Simulation summary

Crystal, Symmetry, System, Functional, Remark, Effective mass of electrons [m₀]
LaTiNO2, "Pmma, #51", -, GGA-PBE, -, 0.49
2H-WTe2, P63/mmc, -, DFT-LDA, -, 0.42
In4Ga4S3Se5, P3m1, -, r²SCAN+D3(BJ), -, 0.16
ordered Ge0.25Si0.75C, "Cm, #8", -, GFN1-xTB (tight binding), -, 0.49
Pb2BiTaO6, "R-3, #148", "+2% uniaxial strain along [11-20], other dimensions held", GGA-PBE, -, 0.63
In3AlO6, R3, -, GGA-PBE, -, 0.19
ZrGeSiO6, "P2, #3", -, GGA-PBE, -, 0.79
PbSrZr2O6, "I-42m, #121", -, revPBE, doubtful, 0.51
SrPbTi2O6, "Amm2, #38", -, GGA-PBE, -, 0.83
Ca2MgH4P2O10, P-1, "+2% biaxial strain in the (001) plane, other dimensions held", GGA-PBEsol, -, 0.47
KLaHf2O6, "Fm-3m, #225", on the lattice of KLaTi2O6, AM05, -, 1.63
HfZr2S6, "P-3m1, #164", +1.5% shear strain between [1-100] and [11-20], r²SCAN+D3(BJ), doubtful, 0.66
ordered InSe0.75S0.25, "P3m1, #156", -, r2SCAN meta-GGA, -, 0.12
Ga2ScB3N6, P3m1, -, GGA-PBE, -, 1.50
HfPtS4, "P2/m, #10", -, DFT-LDA, -, 0.43
ordered ZrS0.5Se1.5, "P-3m1, #164", P-3m1 order with 25% unlike pairs, rev-vdW-DF2, doubtful: the gap is so narrow that the bands may be inverted, 0.47